DFT results

caesium silver antimony chloride double perovskite in Fm$\bar{3}$m, anion: Cl by r2SCAN+rVV10 => ΔE$_{hydrolysis}$ (to HCl) 0.58 eV per H₂O